{"compound": "H_i in a melt-quenched a-InGaZnO₄ model, dT/dt = -3 K/ps during the quench", "system": "independent structural model 2 with 168 atoms", "method": "DD-PBE0", "remark": "a learned potential made the glass; not checked against measurements", "(+1/-1) CTL below the CBM (minimum-energy site for each charge, hydridic H only at -1) [eV]": -0.53, "+1/-1 transition level depth below the conduction band edge, from the global-minimum site of each charge state [eV]": -0.34}